Al substituting for Si at the Σ5 (310)[001] symmetric tilt grain boundary in fluorite CoSi2, on a Si site at a distance of 0.2 Å from the grain boundary plane, 1 solute atom per 0.89 nm² of boundary by r²SCAN (remark: not checked against measurements) → solute segregation energy, referenced to a substitutional site in bulk CoSi2 (negative values favour segregation) -0.43 eV
Cl substituting for Co at the coincidence interface of Si-terminated CoSi2(111) with Ta-terminated WC-type TaN(0001), substitutional at the Co site under greatest compression, 0.86 nm² per solute, 7:12 supercell matching, rotation 10.9°, in-plane strain in TaN of -2.2% and -2.2% by r²SCAN (remark: not checked against measurements; an idealized interface, with no sites tried inside the TaN) → solute segregation energy, referenced to a substitutional site in bulk CoSi2 (negative values favour segregation) 0.60 eV